[PET-OMat-S (machine-learned potential)] monoclinic Mg2Pd3Au3 (space group P2_1/m), 2 + 2 superlattice: volume per atom = 17 Å³/atom
[PBEsol] tetragonal Nb2Co2Ga (space group P4/mbm): calculated VBM–CBM gap = 0.0 eV
[PBEsol] NaLiSc2S4 (space group P3m1), 1 + 1 superlattice: average electron effective mass = 0.70 m0
[TM] tetragonal YGaGe2 (space group P4/mmm): density of states N(E) averaged over approximately EF ± 0.4 eV = 0.385 states/eV per atom